Simulation summary

Calculations on TaSn [Cmmm] with r2SCAN yield a lattice constant a of 5.770 Å, a lattice constant b of 9.987 Å, a lattice constant c of 4.797 Å, a density of 10.80 g/cm³, a mean distance to the nearest neighbour of 2.896 Å and a mean distance from Ta to its 10 nearest neighbours of 2.898 Å.

Calculations on In<sub>2</sub>GaN<sub>3</sub> [P-3m1] (uniaxial [0001] strain of +0.75%) with PBEsol0 yield a theoretical band gap of 2.1 eV.

Calculations on HfNb3 [Fm-3m] with MACE-MPA-0 (machine-learned potential) yield a volume of 19 Å³/atom.

With optB88-vdW, we obtain for HfTiSe<sub>4</sub> [P2/m] (under biaxial strain of +2% in the (100) plane) a density of states within about 0.2 eV of the Fermi level of 0.165 states/eV per atom, an energy relative to the unstrained cell of 7.353 meV/atom and a mean in-plane stress, positive in tension of 2.436 GPa.